Computed values

rSCAN gives Au3InBiSb in Amm2, orthorhombic (remark: doubtful: it includes the strain energy of another functional's geometry) an E_mix (ref. Au3InBi2 and Au3InSb2, both Cmcm) of 0.695 meV per atom.
optB88-vdW predicts that Au6In2Bi3Sb in Pm, monoclinic (remark: doubtful: it includes the strain energy of another functional's geometry) has an E_mix (ref. Au3InBi2 and Au3InSb2, both Cmcm) of -0.160 meV per atom.